DFT results

With PBEsol+DMFT, we obtain for CoSe2 (space group C2/m) (at 9 GPa) a largest long-lived d-shell local moment in the paramagnetic state of 0.173 Bohr magnetons, a largest instantaneous d-electron local moment of 1.362 Bohr magnetons and a quasiparticle mass renormalisation of 1.292. With PBEsol+DMFT, we obtain for orthorhombic TiGa₂ (space group Cmmm) (-2.4% uniaxial strain along [010]) a largest long-lived d-shell local moment in the paramagnetic state of 0.116 Bohr magnetons, a largest instantaneous d-electron local moment of 1.632 Bohr magnetons and a quasiparticle mass renormalisation of 1.144. Calculations on VSn2TaTe7Se (space group Pm) with PBEsol+DMFT yield a largest long-lived d-shell local moment in the paramagnetic state of 0.826 Bohr magnetons, a largest instantaneous d-electron local moment of 2.071 Bohr magnetons and a quasiparticle mass renormalisation of 1.301. Calculations on orthorhombic Sc₆ZrTi (space group Pmm2) with PBEsol+DMFT yield a largest long-lived d-shell local moment in the paramagnetic state of 0.645 Bohr magnetons, a largest instantaneous d-electron local moment of 1.805 Bohr magnetons and a quasiparticle mass renormalisation of 1.126.